DFT results

Task: estimate the r²SCAN result for TiCuAuAl in F-43m.
Answer: DOS at EF 0.46 per eV per atom

Q: What does r2SCAN+rVV10 give for Ce3Pt3Bi4 in I-43d?
A: The DOS at EF is 1.01 per eV per atom.

Q: What does r²SCAN give for Zr2TiNi4P4 in Pm?
A: The DOS at EF is 0.21 per eV per atom.

Q: What does r²SCAN give for Y2NiIr4Ga3 in P-4m2?
A: The DOS at EF is 0.53 per eV per atom.

Task: estimate the r²SCAN result for LaYAg in I4mm.
Answer: DOS at EF 0.83 per eV per atom

Task: estimate the r²SCAN result for Pd5Zn2Sb in Fmm2.
Answer: DOS at EF 0.35 per eV per atom

Task: estimate the r²SCAN result for MgCo6As3P in Amm2.
Answer: DOS at EF 0.34 per eV per atom

Q: What does r²SCAN give for Nb3WB4 in Pm?
A: The DOS at EF is 0.27 per eV per atom.

Q: What does r²SCAN give for Y7RhS5 in Cmcm?
A: The DOS at EF is 0.44 per eV per atom.

Task: estimate the r²SCAN result for Hf3Pd4 in R-3.
Answer: DOS at EF 0.54 per eV per atom

Task: estimate the r²SCAN result for LaPtGe2 in Cmcm.
Answer: DOS at EF 0.33 per eV per atom

Task: estimate the r²SCAN result for La6Co3Zn in P21/m.
Answer: DOS at EF 0.74 per eV per atom

Q: What does r²SCAN give for MgZr5Zn4 in P4/mmm?
A: The DOS at EF is 0.24 per eV per atom.

Task: estimate the r²SCAN result for Sr2Ca5Sn3N2 in Cmmm.
Answer: DOS at EF 0.086 per eV per atom

Q: What does r²SCAN give for Pd3CuAl in Cmcm?
A: The DOS at EF is 0.27 per eV per atom.

Q: What does r²SCAN give for LaMg6Zn2 in P4/mmm?
A: The DOS at EF is 0.45 per eV per atom.

Task: estimate the r²SCAN result for ScMg2Pt3 in P4/mmm.
Answer: DOS at EF 0.29 per eV per atom

Task: estimate the r²SCAN result for AuCu3-type USn3.
Answer: DOS at EF 0.75 per eV per atom

Task: estimate the r²SCAN result for CaAu2Ge in Pnma.
Answer: DOS at EF 0.44 per eV per atom

Q: What does r²SCAN give for CaIr2Al2 in P4/mbm?
A: The DOS at EF is 0.27 per eV per atom.

Task: estimate the r²SCAN result for Cu14GeSi in Amm2.
Answer: DOS at EF 0.28 per eV per atom

Q: What does r²SCAN give for Mg15V in P-6m2?
A: The DOS at EF is 0.33 per eV per atom.

Q: What does r²SCAN give for La3AuC in P21/m?
A: The DOS at EF is 0.88 per eV per atom.

Q: What does r²SCAN give for Bi3CmRu4O14 in R-3m?
A: The DOS at EF is 0.26 per eV per atom.

Q: What does r²SCAN give for Mg8PdCu2 in Immm?
A: The DOS at EF is 0.34 per eV per atom.

Task: estimate the r²SCAN result for Y4Nb2Sn3C3 in C2/c.
Answer: DOS at EF 0.38 per eV per atom

Task: estimate the r²SCAN result for ScMgCu2 in Fm-3m.
Answer: DOS at EF 0.58 per eV per atom

Q: What does r²SCAN give for NiSnAs in P21/c?
A: The DOS at EF is 0.19 per eV per atom.

Task: estimate the r²SCAN result for Ti2Ni2CuAl5 in P4/mbm.
Answer: DOS at EF 0.33 per eV per atom

Task: estimate the r²SCAN result for CrZn2 in C2/m.
Answer: DOS at EF 0.29 per eV per atom

Q: What does r²SCAN give for Mg2Pd8Bi in C2/m?
A: The DOS at EF is 0.35 per eV per atom.

Q: What does r2SCAN+rVV10 give for Sr2CaSnO in P4/mmm?
A: The DOS at EF is 0.007 per eV per atom.